Task: estimate the r2SCAN+rVV10 result for PaCa2LiS5 [Cmc2_1].
Answer: energy of formation -1.98 eV/atom

Task: estimate the r2SCAN meta-GGA result for CsBe4B3O9 [Pnma].
Answer: energy of formation -2.78 eV/atom

Task: estimate the r2SCAN meta-GGA result for La2MgCu4Al3 [P-4m2].
Answer: energy of formation -0.33 eV/atom

Task: estimate the r2SCAN meta-GGA result for GaInBi2O6 [P2_1/c].
Answer: energy of formation -1.57 eV/atom

Task: estimate the r2SCAN meta-GGA result for Zn2Au10Sr [Fmmm].
Answer: energy of formation -0.29 eV/atom

Task: estimate the r2SCAN+rVV10 result for Er2PmTl3Se6 [C2/m].
Answer: energy of formation -1.59 eV/atom

Q: What does r2SCAN meta-GGA give for GaPt2Y [P6_3/mmc]?
A: The energy of formation is -1.13 eV/atom.

Q: What does r2SCAN meta-GGA give for Au5Pd6Sb [Immm]?
A: The energy of formation is -0.22 eV/atom.